DFT results

When Rh-site Cr (Cr<sub>Rh</sub>) in Rh3 W1 in P6<sub>3</sub>/mmc (1/18 substitution) is calculated with SevenNet-0 (machine-learned potential), the energy of substitution is 0.63 eV.

We ran HSE06 on Ir-site Ni (Ni<sub>Ir</sub>) in Al4 Eu1 Ir1 Si2 in P4/mmm (1/4 substitution) and found that its D(E) averaged from about 0.4 eV below to about 0.4 eV above E<sub>F</sub> is 0.188 states/eV per atom, its degree of spin polarisation around E<sub>F</sub> is 6.48 %, its total spin moment m<sub>s</sub> of the cell is 27.86 μB and its largest on-site spin moment is 6.921 μB.

We ran r²SCAN+SOC on the (110) surface plane of Hf1 In1 Sc2 in P4/mmm (6.9 Å thick film) and found that its D(E) averaged from about 0.2 eV below to about 0.2 eV above E<sub>F</sub> is 1.190 states/eV per atom.

We ran r²SCAN+D3(BJ) on Te at a substitutional site (Te<sub>I</sub>) (site 2 of 2) in I in Cmcm (1/32 substitution) and found that its length of lattice vector a is 7.238 Å, its unit-cell edge length b is 5.030 Å, its length of lattice vector c is 9.413 Å, its mean distance between the dopant and its 2 nearest neighbours is 2.736 Å and its relative change in volume per atom is 0.003 %.

We ran r2SCAN on a neutral Mn vacancy in Cu2Sb-type MnAlGe in P4/nmm (24-atom cell) and found that its average outward displacement of the defect's nearest neighbors is -0.036 Å and its largest atomic shift in the host crystal is 0.081 Å.

When the neutral Rh vacancy (V<sub>Rh</sub>) in Fe1 Hf1 In1 Rh1 in F-43m (32-atom simulation cell, with respect to the elemental phases) is calculated with PET-OMat-S (machine-learned potential), the E<sub>f</sub> is 2.05 eV.

When Ag1 Ga1 Mg1 Pt1 in F-43m is calculated with HISS (remark: doubtful), the D(E) averaged from about 0.4 eV below to about 0.4 eV above E<sub>F</sub> is 0.268 states/eV per atom.

When Ta1 Ti1 W1 in P3m1 is calculated with r2SCAN, the length of lattice vector a is 4.532 Å and the length of lattice vector c is 2.832 Å.

When the neutral Ga vacancy (V<sub>Ga</sub>) (site 2 of 2) in Al2 Ga3 N8 Sc3 in Cmm2 (32-atom simulation cell, with respect to the elemental phases) is calculated with SOGGA (remark: doubtful: it includes the strain energy of another functional's geometry), the E<sub>f</sub> is 7.48 eV.

We ran HSE06 on the (11-20) surface plane of C1 Hf2 In1 in R3m (8.2 Å thick film) and found that its D(E) averaged from about 0.2 eV below to about 0.2 eV above E<sub>F</sub> is 0.436 states/eV per atom.

We ran r²SCAN+D3(BJ) on Nb6SeS3 in Amm2 and found that its V/N is 17.7 Å³ per atom.

When O-site As (As<sub>O</sub>) in pyrite-type SnO<sub>2</sub> (1/16 substitution) is calculated with TASK, the calculated HOMO-LUMO gap is 0.000 eV.

We ran HSE06 on the (010) surface plane of Ca1 Hg1 P2 Sr1 in Cmc2<sub>1</sub> (8.3 Å thick film) and found that its VBM depth below vacuum is 2.86 eV.

When Nb-site Ta (Ta<sub>Nb</sub>) in Nb1 Te5 in Cmcm (1/6 substitution) is calculated with TM (remark: doubtful: the cells may differ in a second way, such as a distortion that only some of them made, so their differences needn't come from the stated change), the D(E) averaged from about 0.4 eV below to about 0.4 eV above E<sub>F</sub> is 0.423 states/eV per atom.

We ran PBEsol on a (0001) film of Mn2Bi3 (about 9 Å thick) and found that its calculated electronic band gap is 0.00 eV.

We ran r2SCAN on the (101) surface plane of Al4 Mo2 Sc1 in I4/mmm (8.2 Å thick film) and found that its γ<sub>surf</sub> is 1.88 J m⁻².

When the neutral Y vacancy (V<sub>Y</sub>) in Co1 Na1 O6 W1 Y1 in P2<sub>1</sub> (40-site supercell) is calculated with r2SCAN, the average outward displacement of the defect's nearest neighbors is 0.158 Å and the largest atomic shift in the host crystal is 0.224 Å.

When Co1 Mo2 Ni1 Si2 in R3m is calculated with HSE06 (remark: doubtful: the k-mesh, or the interpolation on it, may be too coarse), the D(E) averaged from about 0.4 eV below to about 0.4 eV above E<sub>F</sub> is 0.661 states/eV per atom.

When Cs2SiH6 in P-3m1 is calculated with LDA, the electron effective mass m* is 0.40 m_0.

When Co3 Cu1 Pt4 in P4/mmm is calculated with HSE06 (remark: doubtful: the cells may be in different spin or electronic states, so their differences needn't come from the stated change), the magnetic moment per atom is 0.96 μB per atom.

When Au2 Bi1 Pd2 in P4/mbm is calculated with HSE06, the D(E) averaged from about 0.4 eV below to about 0.4 eV above E<sub>F</sub> is 0.348 states/eV per atom.

We ran M05 on P2 Se3 in C2/m and found that its calculated electronic band gap is 1.59 eV.

When Pb1 S2 Sn1 in R3m is calculated with r²SCAN+rVV10, the calculated widest band gap in the vicinity of the Fermi level is 0.564 eV and the calculated HOMO-LUMO gap is 0.564 eV. Experiment gives Pb1 S2 Sn1 (Pnma) an optical gap of 1.05 eV.

We ran SevenNet-l3i5 (machine-learned potential) on La4NiPt5Mn2Si8 in Fmm2 and found that its V/N is 17.8 Å³ per atom.